{"compound": "an SnS-type monolayer of SnSe", "system": "at +2% strain along the zigzag axis with the other axis held, relaxed from a polar start", "method": "r2SCAN+rVV10", "remark": "not checked against measurements", "lattice constant along the armchair (AC) axis [Å]": 4.481, "zigzag lattice parameter a_zz [Å]": 4.259, "thickness t between the top and bottom planes of atoms [Å]": 2.89, "polar cation displacement along the armchair direction [Å]": 0.380, "2D polarization (in-plane) [pC/m]": 299, "Z_eff per metal atom over its polar displacement [e]": 4.7}
{"compound": "1L-SnS (SnS-type)", "system": "strained by +2% along zigzag and clamped along armchair, atoms relaxed from a polar structure", "method": "DFT (r2SCAN)", "remark": "not checked against measurements", "lattice constant along the armchair (AC) axis [Å]": 4.485, "zigzag lattice parameter a_zz [Å]": 4.025, "thickness t between the top and bottom planes of atoms [Å]": 2.91, "polar cation displacement along the armchair direction [Å]": 0.525, "2D polarization (in-plane) [pC/m]": 375, "Z_eff per metal atom over its polar displacement [e]": 4.0}
{"compound": "an SnS-type monolayer of GeS", "system": "at +2% biaxial strain, relaxed from a polar start", "method": "DFT (r2SCAN)", "remark": "not checked against measurements", "lattice constant along the armchair (AC) axis [Å]": 4.784, "zigzag lattice parameter a_zz [Å]": 3.606, "thickness t between the top and bottom planes of atoms [Å]": 2.59, "polar cation displacement along the armchair direction [Å]": 0.798, "2D polarization (in-plane) [pC/m]": 544, "Z_eff per metal atom over its polar displacement [e]": 3.7}
{"compound": "SnS-type SnTe monolayer", "system": "relaxed from an initially polar configuration at a biaxial strain of -2%", "method": "DFT-PBEsol", "remark": "not checked against measurements; it has no polar well", "lattice constant along the armchair (AC) axis [Å]": 4.384, "zigzag lattice parameter a_zz [Å]": 4.384, "thickness t between the top and bottom planes of atoms [Å]": 3.21, "polar cation displacement along the armchair direction [Å]": 0.000, "2D normal stress along the armchair axis (tension positive, compression negative) [N/m]": -1.70, "zigzag component of the 2D stress (tension taken as positive) [N/m]": -1.70}
{"compound": "an SnS-type monolayer of GeSe", "system": "relaxed from a polar start", "method": "DFT-PBEsol", "remark": "not checked against measurements", "lattice constant along the armchair (AC) axis [Å]": 4.071, "zigzag lattice parameter a_zz [Å]": 3.943, "thickness t between the top and bottom planes of atoms [Å]": 2.64, "polar cation displacement along the armchair direction [Å]": 0.245, "2D polarization (in-plane) [pC/m]": 285, "Z_eff per metal atom over its polar displacement [e]": 5.8}